First-principles data

Formula  Symmetry  Theory  Average DOS within approximately ±0.2 eV of the Fermi level [states/eV per atom]
A15 Nb3Si  Pm-3n  PBEsol  1.308